intermetallic HfZr2Pd (P4/mmm, #123); PET-OMat-S (machine-learned potential); compression modulus 113 GPa